According to DFT (PBEsol), a (001) slab of YRuO$_{4}$ (space group P2$_{1}$/c, #14) (10.8-Å-thick slab) has an electronic density of states near the Fermi level (within about 0.2 eV) of 0.419 states/eV per atom.
At the BEEF-vdW level, a (110) slab of SrPt$_{2}$In$_{2}$ (space group C2/m, #12) (12.1-Å-thick slab) shows an electronic density of states near the Fermi level (within about 0.2 eV) of 0.493 states/eV per atom.
According to r2SCAN meta-GGA, a (001) slab of Ba$_{2}$NiO$_{4}$ (space group I4/mmm, #139) (6.4-Å-thick slab) has an electronic density of states near the Fermi level (within about 0.2 eV) of 0.893 states/eV per atom.
According to DFT-LDA, Si$_{3}$CGe$_{2}$ (space group P3m1, #156) has an electronic density of states near the Fermi level (within about 0.2 eV) of 0.137 states/eV per atom.
At the r2SCAN+D3(BJ) level, a (110) slab of Ta$_{5}$WMo$_{4}$ (space group P4/mmm, #123) (4.5-Å-thick slab) shows an electronic density of states near the Fermi level (within about 0.2 eV) of 1.268 states/eV per atom.
According to DFT (PBEsol), a (0001) thin film of Fe$_{7}$Ni$_{2}$ (~7 Å slab cut parallel to {111} of the cubic parent structure, with Ru occupying the outermost Fe sites) has an electronic density of states near the Fermi level (within about 0.2 eV) of 1.800 states/eV per atom, an electron spin polarization in an energy window around E$_{F}$ of 0.16 % and a maximum local spin moment of 2.394 μ_B.
According to r2SCAN meta-GGA, Rh4Co (space group R-3m) has an electronic density of states near the Fermi level (within about 0.2 eV) of 1.229 states/eV per atom, an electron spin polarization in an energy window around E$_{F}$ of -12.53 % and a maximum local spin moment of 2.152 μ_B.
At the HSE06 hybrid DFT level, the (001) surface of CoNi2Sn4 (space group C2/m) (15.0 Å film) shows an electronic density of states near the Fermi level (within about 0.2 eV) of 0.328 states/eV per atom.
At the WC level, Ti$_{4}$BiN$_{2}$S (space group P$\bar{6}$m2, #187) shows an electronic density of states near the Fermi level (within about 0.2 eV) of 0.518 states/eV per atom.
According to r2SCAN meta-GGA, Ni$_{3}$Cu$_{7}$ (space group C2/m, #12) has an electronic density of states near the Fermi level (within about 0.2 eV) of 0.581 states/eV per atom.
According to rev-vdW-DF2, a (001) slab of Au$_{4}$Cu$_{4}$Ge (space group I4/mmm, #139) (7.5-Å-thick slab) (remark: doubtful) has an electronic density of states near the Fermi level (within about 0.2 eV) of 0.341 states/eV per atom.
According to r2SCAN meta-GGA, ZrRh$_{5}$Al$_{4}$ (space group P4/mmm, #123) has an electronic density of states near the Fermi level (within about 0.2 eV) of 0.293 states/eV per atom.
According to HSE06 hybrid DFT, a (110) slab of Hf$_{3}$RuPd$_{2}$ (space group P4/mmm, #123) (9.0-Å-thick slab) has an electronic density of states near the Fermi level (within about 0.2 eV) of 0.489 states/eV per atom.
According to BEEF-vdW, Au$_{3}$Ge$_{2}$ (space group P$\bar{1}$, #2) has an electronic density of states near the Fermi level (within about 0.2 eV) of 0.341 states/eV per atom.
According to HSE06 hybrid DFT, a (001) film of Nb2W (about 10 Å thick, with Mo for the outermost Nb) has an electronic density of states near the Fermi level (within about 0.2 eV) of 1.193 states/eV per atom.
According to r2SCAN+SOC, a (010) slab of Y$_{5}$S$_{6}$ (space group C2/m, #12) (11.5-Å-thick slab) (remark: doubtful: the average over energy may be far from the value at the Fermi level itself, and can even change the other way) has an electronic density of states near the Fermi level (within about 0.2 eV) of 0.426 states/eV per atom.
According to r2SCAN+rVV10, the (11-20) surface of NiCu5 (space group P-3m1) (5.0 Å film) has an electronic density of states near the Fermi level (within about 0.2 eV) of 0.457 states/eV per atom, an electron spin polarization in an energy window around E$_{F}$ of -21.91 % and a maximum local spin moment of 0.734 μ_B.
According to HSE06 hybrid DFT, a (100) slab of CaPt$_{3}$P (space group I4mm, #107) (4.0-Å-thick slab) has an electronic density of states near the Fermi level (within about 0.2 eV) of 0.296 states/eV per atom.
At the DFT-LDA level, Ni$_{7}$Ge$_{2}$Si (space group I4/mmm, #139) shows an electronic density of states near the Fermi level (within about 0.2 eV) of 0.456 states/eV per atom.
At the vdW-DF-cx level, the (101) surface of Sc5IrNi4 (space group P4/mmm) (9.2 Å film) shows an electronic density of states near the Fermi level (within about 0.2 eV) of 0.692 states/eV per atom.
At the HISS level, a (100) slab of Ti$_{2}$Te (space group I4/mmm, #139) (8.7-Å-thick slab) shows an electronic density of states near the Fermi level (within about 0.2 eV) of 0.450 states/eV per atom.
At the DFT-LDA level, a (10$\bar{1}$1) slab of RhPt$_{4}$ (space group R$\bar{3}$m, #166) (7.1-Å-thick slab) shows an electronic density of states near the Fermi level (within about 0.2 eV) of 1.788 states/eV per atom.
According to HSE06 hybrid DFT, V9Cu (space group Cmmm) has an electronic density of states near the Fermi level (within about 0.2 eV) of 0.939 states/eV per atom.
According to r2SCAN meta-GGA, the (100) surface of BaRu2O6 (space group Pbam) (9.0 Å film) has an electronic density of states near the Fermi level (within about 0.2 eV) of 0.504 states/eV per atom.
According to r2SCAN meta-GGA, Hf$_{5}$NbIn$_{2}$ (space group I4/mmm, #139) has an electronic density of states near the Fermi level (within about 0.2 eV) of 0.729 states/eV per atom.
At the HSEsol level, a (110) slab of TiTa$_{2}$NbC$_{4}$ (space group P4mm, #99) (6.6-Å-thick slab) (remark: doubtful) shows an electronic density of states near the Fermi level (within about 0.2 eV) of 0.164 states/eV per atom.
According to DFT (PBEsol), the (100) surface of GdCo2B2C (space group I4/mmm) (5.3 Å film) has an electronic density of states near the Fermi level (within about 0.2 eV) of 0.627 states/eV per atom, an electron spin polarization in an energy window around E$_{F}$ of 4.70 % and a maximum local spin moment of 6.781 μ_B.
At the MS0 level, a (010) slab of Ca$_{2}$PdAu (space group P2$_{1}$/m, #11) (4.5-Å-thick slab) (remark: doubtful) shows an electronic density of states near the Fermi level (within about 0.2 eV) of 0.536 states/eV per atom.
At the r2SCAN meta-GGA level, a (110) slab of HfIr$_{8}$ (space group I4/mmm, #139) (11.6-Å-thick slab) shows an electronic density of states near the Fermi level (within about 0.2 eV) of 1.241 states/eV per atom.
At the HSE06 hybrid DFT level, a (11-20) film of SrNiSi2 (about 10 Å thick (on the ordered crystal's own axes)) (remark: doubtful) shows an electronic density of states near the Fermi level (within about 0.2 eV) of 0.329 states/eV per atom.
According to DFT-LDA, WC-type hafnium monosulfide (space group P$\bar{6}$m2, #187) has an electronic density of states near the Fermi level (within about 0.2 eV) of 0.073 states/eV per atom.
According to HSE06 hybrid DFT, the (10-10) surface of La3Rh2AgIn3 (space group P-62m) (13.1 Å film) has an electronic density of states near the Fermi level (within about 0.2 eV) of 0.478 states/eV per atom.